Simulation summary

HSE run on Ba2Zn2As3 in C2/m finished: calculated band gap = 0.57 eV
HSE run on rubidium lithium vanadium fluoride Rb3Li2VF8 in No. 164 finished: calculated band gap = 3.65 eV
r²SCAN run on intermetallic Hf6MnPt2 in No. 38 finished: calculated band gap = 0.00 eV
HSE run on aluminum iridium fluoride AlIrF6 in No. 148 finished: calculated band gap = 4.56 eV
HSE run on Na3WO4F in No. 62 finished: calculated band gap = 6.36 eV
HSE run on Fr2PoBr4Cl2 in No. 139 finished: calculated band gap = 3.33 eV
r²SCAN run on Mg11Co2 in I-43m finished: calculated band gap = 0.00 eV
r²SCAN run on Mg3Rh3CuGa2 in P-62m finished: calculated band gap = 0.00 eV
r²SCAN run on Pb2CoNpO8 in Cmmm finished: calculated band gap = 0.48 eV
HSE run on Zr3CN2 in No. 15 finished: calculated band gap = 0.00 eV
HSE run on MnGe2Te4 in No. 166 finished: calculated band gap = 0.00 eV
r2SCAN+rVV10 run on C8H7ClFNO in No. 9 finished: calculated band gap = 3.82 eV
HSE run on SiSb2 in No. 55 finished: calculated band gap = 0.81 eV
HSE run on sodium magnesium technetium nitride NaMg2TcN4 in No. 31 finished: calculated band gap = 3.08 eV
HSE run on BaMo6S8 in R-3 finished: calculated band gap = 0.34 eV
HSE run on lithium barium neptunium oxide LiBa2NpO6 in No. 12 finished: calculated band gap = 2.96 eV
r²SCAN run on intermetallic Ti3Rh in No. 71 finished: calculated band gap = 0.00 eV
HSE run on ZnIn2Te3S in No. 1 finished: calculated band gap = 1.70 eV
r²SCAN run on manganese cobalt carbide Mn2Co6C in No. 225 finished: calculated band gap = 0.00 eV
r2SCAN+rVV10 run on manganese telluride Mn2Te3 in No. 12 finished: calculated band gap = 0.00 eV
HSE run on CuSbOSe in No. 39 finished: calculated band gap = 1.40 eV
r²SCAN run on intermetallic Y3Ag5Al6 in No. 71 finished: calculated band gap = 0.00 eV
r²SCAN run on palladium zinc arsenide Pd6Zn2As in No. 136 finished: calculated band gap = 0.00 eV
r²SCAN run on cerium copper phosphide CeCu2P2 in No. 164 finished: calculated band gap = 0.36 eV
HSE run on silver palladium selenide Ag2Pd3Se6 in No. 12 finished: calculated band gap = 0.00 eV
r²SCAN run on sodium beryllium chromium sulfide NaBeCrS3 in No. 63 finished: calculated band gap = 1.60 eV
HSE run on NaHSe2 in No. 1 finished: calculated band gap = 2.12 eV
HSE run on tavorite LiFe(SO4)F finished: calculated band gap = 4.18 eV
r²SCAN run on NaCrP2S6 in No. 14 finished: calculated band gap = 2.08 eV
HSE run on calcium vanadium copper phosphide Ca3V2Cu2P4 in No. 164 finished: calculated band gap = 0.00 eV
r²SCAN run on CuGa2Se4 in I-42m finished: calculated band gap = 0.00 eV
r²SCAN run on palladium bismuth telluride Pd8Bi3Te in No. 8 finished: calculated band gap = 0.00 eV